Si<sub>5</sub>C<sub>3</sub>SnGe in Cm, monoclinic
functional: MACE-MPA-0 (machine-learned potential)
remark: doubtful: the cell and its end members may not have kept one structure
mixing energy relative to Si<sub>5</sub>C<sub>3</sub>Ge<sub>2</sub> and Si<sub>5</sub>C<sub>3</sub>Sn<sub>2</sub> in the Cm structure: 18.39 meV/atom